Calculated properties

alpha-Al2O3 in R-3c, Ce on Al's site, charge +1, no free-carrier scattering, 1e20 defects/cm³, averaged over directions by PBEsol (partly with r2SCAN force constants) + T-matrix and Boltzmann transport (remark: the same calculation in r2SCAN missed its lab check on dopants that give free carriers; the defect's scattering is probably a little low; may not be converged in the phonon mesh) -> LTC at 300 K with the defect modelled solely by changes in interatomic force constants 28.3 W/m·K
Hf2Ga3 in Fdd2, No. 43, r2SCAN-optimized geometry with lattice parameters c < a < b by r2SCAN + Boltzmann transport with a constant mean free path (remark: not checked against measurements) -> transverse orbital magnetoresistance ratio averaged over three axes for field times mean free path of 100 T nm 1.4 %, transverse orbital magnetoresistance ratio averaged over three axes for field times mean free path of 1000 T nm 37 %, longitudinal orbital MR ratio [ρ(B) − ρ(0)]/ρ(0) at Bℓ = 100 T nm, three-axis mean 0.51 %, longitudinal orbital MR ratio [ρ(B) − ρ(0)]/ρ(0) at Bℓ = 1000 T nm, three-axis mean 14 %